Calculated properties

PBEsol predicts that Y2Sc2InN5 (R3m) (remark: doubtful: it includes the strain energy of another functional's geometry) has a formation enthalpy of -1.51 eV atom⁻¹. PET-OMat-S (machine-learned potential) predicts that HgCd₂S₂Se (P3m1) has a formation enthalpy of -0.46 eV atom⁻¹. PBE gives VW2N3 (P-6m2) a formation enthalpy of -0.68 eV atom⁻¹. PBE gives PTaO₄ (Cmmm) a formation enthalpy of -1.84 eV atom⁻¹. LDA predicts that HgBr (I4/mmm) has a formation enthalpy of -0.64 eV atom⁻¹. In the lab, it shows a formation enthalpy of -206.9 kJ/mol for Hg2Br2, or -0.5361 eV/atom (298 K). PET-OMat-S (machine-learned potential) gives InGa₃AlAs₅ (R3m) a formation enthalpy of -0.32 eV atom⁻¹. PBE predicts that ordered Ta₀.₅Nb₀.₅C (C2/m) (C2/m order) (remark: doubtful: it includes the strain energy of another functional's geometry) has a formation enthalpy of -0.63 eV atom⁻¹. PBEsol gives WTiO₄ (P2₁/c) a formation enthalpy of -2.50 eV atom⁻¹. LAK gives Ag2I3 (R-3c) (remark: doubtful: it includes the strain energy of another functional's geometry) a formation enthalpy of -0.34 eV atom⁻¹. r²SCAN predicts that AlGaMgO₄ (R3m) has a formation enthalpy of -2.66 eV atom⁻¹. PBE+U predicts that Mn₂FeMoO₆ (P1) has a formation enthalpy of -1.93 eV atom⁻¹. r²SCAN predicts that Ta₃VS₁₀ (Amm2) has a formation enthalpy of -0.71 eV atom⁻¹. rSCAN gives Mg₂CuGe (F4̄3m) a formation enthalpy of 0.12 eV atom⁻¹. r²SCAN predicts that In₂GaSb₂As (Imm2) has a formation enthalpy of -0.25 eV atom⁻¹. PBE gives 3C-SiC (F-43m) (remark: doubtful: it includes the strain energy of another functional's geometry) a formation enthalpy of -0.27 eV atom⁻¹. In the lab, it shows a formation enthalpy of -65.3 kJ/mol (β, cubic, 298 K). rVV10 predicts that AlB₂N₂P (Cm) has a formation enthalpy of -0.59 eV atom⁻¹.